DFT results

amorphous In41Sn35Ga24 oxide | r2SCAN with HSE06's shift (remark: a learned potential made the glass) | refractive index at 633 nm: 2.065
amorphous In₀.₇₅Si₀.₁₃Sn₀.₁₂Ox | r2SCAN with HSE06's shift (remark: a learned potential made the glass) | refractive index at 633 nm: 2.008